Simulation summary

Formula  System  Functional  Remark  Result
elementary step CF2CCHC(CF2)OH* → CF2CCHC(CF2)O* + H* on the Al/Cu-terminated θ-CuAl2(101) surface  -  harmonic transition-state theory on rev-vdW-DF2  this method missed its lab check on barriers  log₁₀ of the forward rate constant k_f (s⁻¹) at 200 °C 9.0; log₁₀ of the forward rate constant k_f (s⁻¹) at 300 °C 9.7; log₁₀ of the forward rate constant k_f (s⁻¹) at 400 °C 10.2; log10(k_rev/s⁻¹) at 300 °C, per site at unit coverages 0.9; log10 of the reaction probability per gas-surface collision at 300 °C 0.0
gaseous Cu(OH)(dmap)  name: (1-dimethylamino-2-propoxo)(hydroxo)copper  G0W0@ωB97X-D3(BJ)//ωB97X-D3(BJ)  not checked against measurements  binding energy of occupied level 25, counted from the highest, with levels of like energy grouped 14.0 eV; binding energy of occupied level 26, counted from the highest, with levels of like energy grouped 14.1 eV; binding energy of occupied level 27, counted from the highest, with levels of like energy grouped 14.5 eV; binding energy of occupied level 28, counted from the highest, with levels of like energy grouped 14.5 eV; binding energy of occupied level 29, counted from the highest, with levels of like energy grouped 14.8 eV; binding energy of occupied level 30, counted from the highest, with levels of like energy grouped 14.9 eV